DFT results

| Crystal | Symmetry | System | Functional | Result |
|---|---|---|---|---|
| MnRuSn | F-43m | - | Meep, on r2SCAN | contrast of the mask's dense lines 96.6 %; mask's difference in best focus between two pitches 7.8 nm |
| 2H-copper aluminum oxide | P63/mmc | temperature: 600, bands: hse06, doping: 21 | r2SCAN's bands fitted to HSE06's (with spin-orbit coupling) | band gap of the bands used, in HSE06 with spin-orbit coupling, negative for an overlap 3.49 eV |
| Zn4SiO6 | I-42d | temperature: 300, bands: hse06, carriers: electrons, doping: 19 | strained cells' stresses (r2SCAN) | longitudinal modulus, as AMSET was given it 181 GPa |
| Ta2Cr4Si5 | Ibam | - | PBEsol | net moment 0.0 μB/atom |